Computed values

Calculations on O trapped at a vacancy of V in V2N (P-31m) (O next to 5 V and 2 N, including the vacancy's formation, O taken from O2 gas, removed V referred to the pure element) with PBEsol on rescaled r2SCAN geometries (remark: not checked against measurements) yield a dissolution energy neglecting zero-point vibrations of -0.41 eV and a dissolution energy with r2SCAN zero-point correction of -0.37 eV.
With r2SCAN+rVV10, we obtain for the reaction TaCl5 → TaCl4* + Cl* (dissociative adsorption) on clean Co(0001) (0.84 nm² supercell) a qB(reacting Co, TS) of -0.33 e, a qB(reacting Ta, TS) of 2.02 e and a qB(reacting Cl, TS) of -0.59 e.
With rev-vdW-DF2, we obtain for an ordered monolayer of the amine C6H7N (R-NH2 → RNH2*, R = phenyl) on clean GaN(10-10) surface (molecules packed at 2.43 per nm², 2 to a cell) (remark: this kind of calculation missed its lab check; protons moved, so the layer isn't quite the equation's product) a height of the monolayer's topmost atom above that of the uncoated surface, excluding hydrogen atoms of 3.8 Å.
Calculations on a-InGaZnO (In:Ga:Zn = 1:3:6) with one O atom replaced by F with HISS (remark: a learned potential made the glass; not checked against measurements; some of the neutral vacancies are shallow in r2SCAN, and may ionise in a larger cell) yield a standard deviation over sites of the Fermi level, counted upwards from the conduction band minimum, at which the ion takes two electrons and parts into a neutral O vacancy and a distant ion (charge +1) of 0.26 eV.